According to r2SCAN meta-GGA, NaScSi2O6 pyroxene has a density of 3.21 g/cm³, a signed distance to the hull of all other phases (positive above) of -32 meV atom⁻¹ and a cohesive energy (E_coh) of 6.31 eV atom⁻¹.
At the r2SCAN+rVV10 level, Li2BeGeO4 (No. 14) shows a formation energy of -2.4 eV atom⁻¹.
According to DFT (PBE), AgFe2VO6 (No. 5) has a formation energy of -1.5 eV atom⁻¹.
At the r2SCAN meta-GGA level, CaMn2As2 (No. 164) shows a rigidity modulus of 39.7 GPa and a Young's modulus of elasticity of 97 GPa.
According to r2SCAN+U, Cs4InCrCl8 (No. 139) has an average volume per atom of 54 A^3/atom.
At the G₀W₀@r2SCAN level, NaOCN (Pmn21) (start: r²SCAN) shows a minimum direct gap from r²SCAN-based G₀W₀ of 8.69 eV and a difference between the direct and fundamental band gaps (G0W0 from r2SCAN) of 0.15 eV.
According to HSE06 hybrid DFT, ordered Ba0.5Ca0.5NH (No. 140) has a net magnetization of 0.0 μ_B/atom.
According to r2SCAN meta-GGA, RbPd3Tl (R-3m) has a calculated Eg of 0.0 eV.
At the r2SCAN meta-GGA level, TaBeB (Pnma) shows a formation energy of -0.5 eV atom⁻¹.
According to r2SCAN+rVV10, Rb2HgTe2 (No. 72) has an electron band mass of 1.04 mₑ.
According to r2SCAN+U, CrVMo2O6 (No. 146) has a formation energy of -2.2 eV atom⁻¹.
At the r2SCAN meta-GGA level, CuGeO3 (Pnma) (bands: r2scan) shows a frontier d-band width W of 1.70 eV, a magnitude of the largest tight-binding hopping matrix element of the frontier d bands of 0.185 eV, a dimension of the network formed by the dominant hoppings tij of 2 and a spread of the on-site energies of the frontier d orbitals of 0.00 eV.
At the HSE06 hybrid DFT level, KCrN2H2 (No. 166) shows a calculated Eg of 2.1 eV.
According to r2SCAN meta-GGA, SrPa2O6 (P63/mmc) has a formation energy of -3.8 eV atom⁻¹.
At the DD-r2SCANH with spin-orbit coupling level, Li3AgTe4F20 (I-4) shows a calculated Eg of 8.3 eV.
According to r2SCAN meta-GGA, AlSi2P5 (No. 9) has a net magnetization of 0.0 μ_B/atom.